- Cu (copper) in Fm-3m, No. 225, cleavage along a (111) plane doped with La at Cu sites, 4.52 La per nm² or 1 per 4 primitive cells of the plane, neutral cell, cut between atomic planes 2.06 Å apart: PBEsol on rescaled r2SCAN geometries (remark: the same calculation in r2SCAN missed its lab check; the guests by themselves already part the crystal) change in the relaxed work of separation per La atom (its segregation energy from the crystal to the new surface, negative if it embrittles) -2.42 eV, relative change in the relaxed work of separation (from the pure crystal's) -53.7 %